First-principles data

r²SCAN predicts that MgTiNb (#67) has a ⟨V_Bader⟩(Mg) of 14.5 Å^3, a ⟨V_Bader⟩(Ti) of 21.9 Å^3 and a ⟨V_Bader⟩(Nb) of 20.4 Å^3.
r²SCAN gives Hf2TaZn (#123) a ⟨V_Bader⟩(Hf) of 16.6 Å^3, a ⟨V_Bader⟩(Ta) of 23.6 Å^3 and a ⟨V_Bader⟩(Zn) of 19.8 Å^3.
r²SCAN predicts that Sr2LaRuO6 (#12) has a ⟨V_Bader⟩(Sr) of 17.3 Å^3, a ⟨V_Bader⟩(La) of 17.8 Å^3, a ⟨V_Bader⟩(Ru) of 9.8 Å^3 and a ⟨V_Bader⟩(O) of 14.2 Å^3.
r²SCAN gives YNiP2 (#129) a ⟨V_Bader⟩(Y) of 14.3 Å^3, a ⟨V_Bader⟩(Ni) of 11.2 Å^3 and a ⟨V_Bader⟩(P) of 20.1 Å^3.
r²SCAN gives Ca3Pd8Pt (R-3m) a ⟨V_Bader⟩(Ca) of 13.4 Å^3, a ⟨V_Bader⟩(Pd) of 19.5 Å^3 and a ⟨V_Bader⟩(Pt) of 22.9 Å^3.
r²SCAN gives Sr2PdPt4Ga3 (P-4m2) a ⟨V_Bader⟩(Sr) of 17.4 Å^3, a ⟨V_Bader⟩(Pd) of 19.2 Å^3, a ⟨V_Bader⟩(Pt) of 24.3 Å^3 and a ⟨V_Bader⟩(Ga) of 14.6 Å^3.
r²SCAN gives YPd12In3 (#123) a ⟨V_Bader⟩(Y) of 13.1 Å^3, a ⟨V_Bader⟩(Pd) of 17.0 Å^3 and a ⟨V_Bader⟩(In) of 14.7 Å^3.
r2SCAN+rVV10 predicts that ErCo(CN)6·4H2O (#63) has a ⟨V_Bader⟩(Er) of 12.4 Å^3, a ⟨V_Bader⟩(Co) of 7.7 Å^3, a ⟨V_Bader⟩(C) of 10.2 Å^3, a ⟨V_Bader⟩(O) of 18.7 Å^3, a ⟨V_Bader⟩(N) of 19.5 Å^3 and a ⟨V_Bader⟩(H) of 2.1 Å^3.